DFT results

| formula | case | method | remark | ¹⁷O C_Q [MHz] |
|---|---|---|---|---|
| a-InGaZnO$_{4}$ cooled at a rate of 3 × 10¹² K/s | O atom (bonded to 2 In and 3 Zn; to 2 In and 2 Zn without the defect; 2.42 Å from the defect) at an O vacancy (charge +2; the missing O was bonded to 1 In, 1 Ga and 2 Zn; nearest metals Zn at 1.8 Å, Zn at 1.8 Å, Ga at 2.7 Å, In at 3.0 Å and Zn at 3.0 Å) | LAK on r²SCAN geometries | such values missed their lab check; a learned potential made the glass; includes a lasting rearrangement of the glass | 3.31 |